Computed values

Compound & Symmetry & Case & Theory & Remark & Result & observed \\
\hline
AlIn2GaAs2Sb2 & Pmm2 & - & PBE+D3(BJ) & doubtful: it includes the strain energy of another functional's geometry & energy of mixing from In3GaAs2Sb2 and Al3GaAs2Sb2 in the Pmm2 structure 6.193 meV/atom & - \\
ordered Mg$_{1.5}$Zn$_{0.5}$In & P-62m & neutral indium vacancy, calculated in a cell of 36 atoms & PBEsol & - & density of states within about 0.4 eV of the Fermi level 0.397 states/eV per atom & - \\
SnPtS2SeTe & Pm & sheet, 2 layers & SevenNet-l3i5+D3(BJ) (machine-learned potential) & - & cleavage energy 0.45 J/m2 & - \\
orthorhombic tridymite (silicon(IV) oxide) & C222$_{1}$ & (1 1 0) surface plane, film 13.2 angstroms in thickness & r2SCAN & - & ionization energy 6.80 eV & SiO2 (amorphous): ionisation energy = 9.4 eV \\